{"formula": "Sc3PdNi2", "sg": "P4/mmm", "xc": "PET-OMat-S (machine-learned potential)", "bulk modulus B [GPa]": 105}